r²SCAN run on substitutional S on an As site near the Al2O3/In0.5Ga0.5As(001) interface with As-terminated In0.5Ga0.5As, 4.0 Å beneath the top (001) surface of In0.5Ga0.5As, As-terminated, in contact with Al2O3, interface 1 (remark: one site in one model; shallow levels aren't counted) finished: sole stable charge state within the In0.5Ga0.5As band gap = 1 e
r²SCAN run on TiN (space group Fm-3m), ordered alloy with Zr on 1 of 8 Ti sites, neutral Ti7ZrN8 cell of symmetry Fm-3m, in tension along [100], other stresses relaxed finished: energy relative to the unstrained structure at 15% tensile strain = 209.6 meV/atom, energy relative to the unstrained structure at 17.5% tensile strain = 257.0 meV/atom, energy relative to the unstrained structure at 20% tensile strain = 302.9 meV/atom